DFT results

Compound & Symmetry & System & Method & Remark & Result \\
\hline
CuFeSb & P4/nmm & - & PET-OMat-S (machine-learned potential) & - & cell volume per atom 16.0 Å^3/atom \\
HfZrIr$_2$As$_2$ & P-4m2 & - & optB88-vdW & - & Γ-point frequency of the computational cell's topmost phonon branch 236.3 cm-1 \\
Hf$_2$Cl$_4$I$_3$Br & P1 & - & rVV10 & - & G$_H$ 7.62 GPa; isotropic Young's modulus in the Voigt–Reuss–Hill (VRH) scheme 19.41 GPa; Γ-point frequency of the computational cell's topmost phonon branch 288.5 cm-1; mixing energy relative to HfCl$_2$Br$_2$ and HfCl$_2$I$_2$ in the P2/c structure 2.178 meV per atom; Hill-averaged Poisson ratio 0.273 \\
LaAg$_3$In$_2$ & Cmmm & - & SOGGA & - & N(E) within ~0.2 eV of E$_F$ 0.423 states/eV per atom \\
CdZn6Se7 & R3m & - & MACE-MPA-0 (machine-learned potential) & - & elastic stiffness coefficient c$_{44}$ 19.22 GPa; Hill-averaged Poisson ratio 0.313; longitudinal wave velocity of the polycrystalline aggregate 4.068 km/s; transverse acoustic velocity v$_T$ in polycrystalline form 2.121 km/s; Debye temperature Θ$_D$ from the average sound velocity 243.0 K \\
HfRuIrTl & F-43m & at the lattice parameters of HfRuIrAl & LDA & - & calculated band-gap energy 0.00 eV \\
Sc$_3$IrRuTl & I4/mmm & - & SG4 & - & formation enthalpy -0.66 eV per atom \\
ZrSn$_2$S$_4$Se$_2$ & Cm & - & LDA & - & lowest optical phonon frequency at Γ (imaginary shown as negative) 38.73 cm-1 \\
Hg3STe2 & P63mc & - & PBEsol & - & formation enthalpy -0.12 eV per atom \\
PdSiTe & F-43m & - & PBEsol & - & lowest optical phonon frequency at Γ (imaginary shown as negative) 139.4 cm-1; total EPC strength λ 0.249; mean free path of electrons at 300 K 9.990 nm \\
ordered Ta$_{1.5}$Nb$_{0.5}$Mo & P4/mmm & - & PBEsol & - & elastic stiffness coefficient c$_{33}$ 328.1 GPa; elastic stiffness coefficient c$_{44}$ 55.22 GPa; Drude ħω_p (rms average over x, y and z) 7.197 eV; ω$_p$ (basal plane) 7.675 eV; bare c-axis plasma frequency ω$_p$,c 6.129 eV; orientationally averaged ρλ figure of merit 6.140 10⁻¹⁶ Ω m² \\
Hf$_2$Ta$_3$Rh & R-3m & - & PBEsol & without LO-TO splitting & highest Γ-point phonon frequency 263 cm-1 \\